Simulation summary

Formula  Case  Method  Remark  Result
the reaction Al(N(CH3)2)* → Al* + N(CH3)2* on Al/Ni-terminated NiAl(110) precovered with 6.4 O per nm²  0.94 nm² cell  rev-vdW-DF2  this method puts whole depositions too far uphill; the search may have missed a lower arrangement of the layer  energy of reaction with all species adsorbed separately 0.74 eV
H atom transfer from adsorbed AlH2Cl to the Al-terminated Al3Ti(110) surface, leaving AlHCl*  -  optB88-vdW//rev-vdW-DF2  this method puts whole depositions too far uphill  energy of reaction with all species adsorbed separately 0.08 eV
dissociation step *Al(CH3)Cl → *AlCl + *CH3 on the (321) facet of Mo  -  r2SCAN+rVV10//rev-vdW-DF2  this method puts whole depositions too far uphill  energy of reaction with all species adsorbed separately -0.85 eV
(110) surface of tungsten carrying 5.3 Cl per nm² on the terrace  etch step *WCl3 + *Cl → WCl4(g) (the W is an adatom, and takes Cl from the terrace), 1.13 nm² surface cell  rev-vdW-DF2//r2SCAN+rVV10  not checked against measurements  reaction energy excluding product desorption 0.47 eV
a-HfO2 with a surface OH coverage of 6.7 per nm²  reaction [C4H10O3P]H* + Hf(NMe2)4 → [C4H10O3P]Hf(NMe2)3* + HNMe2 (Hf(NMe2)4 = tetrakis(dimethylamido)hafnium) at a full inhibitor layer of butylphosphonic acid (bound by BuPO3H2 + OH* → PC4H10O3* + H2O; 3.3 per nm²), 1.19 nm² supercell  r2SCAN+rVV10  not checked against measurements; one patch of a glass that a learned potential made  E(adsorbed products) − E(separated reactants) -1.36 eV
AlClI2(ads) → AlI2(ads) + Cl(ads) on IrAl(110) with mixed Al/Ir termination  -  r2SCAN+rVV10//rev-vdW-DF2  this method puts whole depositions too far uphill  energy of reaction with all species adsorbed separately 0.85 eV
clean Ru(0001)  reaction MoCl5 → MoCl4* + Cl* at a full inhibitor layer of 3-hexyne (bound by hexyne → C6H9* + ½ H2; 3.2 per nm²), less one molecule per cell,, 1.57 nm² supercell  r2SCAN+rVV10  not checked against measurements  E(adsorbed products) − E(separated reactants) -3.92 eV
decomposition of surface-bound CH3CH2CH2CH3 to surface-bound CH3CH2CH2CH2 and hydrogen adatom on Rh(211)  -  optB88-vdW//rev-vdW-DF2  not checked against measurements  energy of reaction with all species adsorbed separately -0.11 eV
the reaction Cu(hfac)2* → Cu(CF3C(O)CC(CF3)O)(hfac)* + H* on Cu(111)  hfac: hexafluoroacetylacetonate  rev-vdW-DF2  this method puts whole depositions too far uphill  energy of reaction with all species adsorbed separately 0.36 eV
a-Si3N4 with an areal density of 4.3 per nm² for NH2 and 4.3 per nm² for NH  reaction [C2H3O2]* + Hf(NEtMe)4 → NEtMe* + [C2H3O2]Hf(NEtMe)3 (Hf(NEtMe)4 = tetrakis(ethylmethylamido)hafnium) at a full inhibitor layer of acetic acid (bound by AcOH + NH2* → C2H3O2* + NH3; 4.3 per nm²), 1.16 nm² supercell  ωB97M-V//r2SCAN+rVV10  not checked against measurements; its edge-sharing tetrahedra may be unusually reactive; one patch of a glass that a learned potential made; the slab has a lower form  E(adsorbed products) − E(separated reactants) -1.57 eV; ΔE_r for non-interacting reactants going to non-interacting products -0.71 eV
a-Al2O3 with a surface OH coverage of 7.2 per nm²  reaction O-H* + BuCHCH2 → O-(BuCHCH2·H)* (BuCHCH2 = 1-hexene), 1.11 nm² supercell  ωB97M-V//r2SCAN+rVV10  not checked against measurements; one patch of a glass that a learned potential made; the slab has a lower form  E(adsorbed products) − E(separated reactants) -1.02 eV
dissociation step *CH3N(CH2)CH2 → *CH3NCH2 + *CH2 on the (111) facet of Al3Sc terminated by both Al and Sc  -  RPBE//rev-vdW-DF2  not checked against measurements  energy of reaction with all species adsorbed separately -0.74 eV
clean (100) surface of TiN  reaction [C2H5O]* + HfCl4 → Cl* + [C2H5O]HfCl3 at a full inhibitor layer of ethanol (bound by EtOH → C2H5O* + ½ H2; 6.7 per nm²), 1.78 nm² supercell  optB88-vdW//r2SCAN+rVV10  not checked against measurements; in the adsorbed product the ligand only bridges to the surface  E(adsorbed products) − E(separated reactants) 0.68 eV
a-SiO2 with a surface OH coverage of 4.1 per nm²  reaction O-H* + SiCl4 → O-SiCl3* + HCl, 1.45 nm² supercell  r2SCAN+rVV10  not checked against measurements; one patch of a glass that a learned potential made; the slab has a lower form  E(adsorbed products) − E(separated reactants) -0.69 eV; ΔE_r for non-interacting reactants going to non-interacting products -0.32 eV; reaction energy for desorption of the gaseous product 0.37 eV
dissociation step *Ir(CH2CHCH2)2(CH2CCH2) → *Ir(CH2CHCH2)2 + *CH2CCH2 on the (111) facet of Ir  -  optB88-vdW//rev-vdW-DF2  this method puts whole depositions too far uphill  energy of reaction with all species adsorbed separately -0.26 eV
clean strained-Si (001) surface (2×1, −1.5% in-plane strain)  reaction Ge2H6(g) → GeH3* + GeH3* (dissociative adsorption; the two halves go to facing atoms of two dimer rows) at whichever two nearby dimer atoms give the lowest path (bare Si and bare Si), 2.29 nm² surface cell  r2SCAN+rVV10  not checked against measurements; a state with two lone dangling bonds may have a lower, spin-polarized form  energy change on going from the separated reactants to the product -2.16 eV